CsRb2Br2Cl (I4/mmm) by HSE06 -> computed least direct gap 5.62 eV
monoclinic Hf₂ScLi₄N₅ (P2₁/c) by HSE06 -> computed least direct gap 2.47 eV, computed band gap with spin-orbit coupling 2.43 eV